DFT results

Crystal	Case	Method	Remark	⁷¹Ga quadrupole coupling C_Q (eQV_zz/h) [MHz]
amorphous phase of InGaZnO4 (270 K/ps quench)	Ga atom (bonded to 4 O at 1.85 to 1.91 Å), quenched structure 5, no defects	r²SCAN with semicore states	such values missed their lab check; a learned potential made the glass	14.9